First-principles data

the aqueous cleavage of the Si-Si bond of Si(OH)-Si at a corner of a ten-atom cage cut from silicon and capped with H, as on a (111) face (a cluster model of silicon) by OH⁻ with N(CH3)4⁺, 3 further explicit waters, etchant at 1 mol/L, its parts already together, direct path with no adduct by ωB97M-V/C-PCM//B3LYP-D4 (remark: this method missed its lab check) -> Gibbs energy of the reactant complex relative to the separated reactants (25 °C) -29.3 kJ/mol, Gibbs energy of the first transition state relative to the separated reactants (Si-O forms, Si-Si breaks and H transfer, 25 °C) 34.4 kJ/mol, Gibbs energy of the intermediate relative to the separated reactants (with the bond broken and a new group on the center, 25 °C) -16.9 kJ/mol, Gibbs energy of the second transition state relative to the separated reactants (H transfer, 25 °C) 1.7 kJ/mol, Gibbs energy of the product complex relative to the separated reactants (25 °C) -101.8 kJ/mol
amorphous mixed oxide of indium, gallium and zinc in the atomic proportions 1:3:6, In atom (bonded to 5 O at 2.11 to 2.21 Å), sample 8, generated by quenching, no defect introduced by LAK on r²SCAN geometries (remark: such values missed their lab check, which had only other elements; a learned potential made the glass) -> quadrupole coupling C_Q of ¹¹⁵In 217 MHz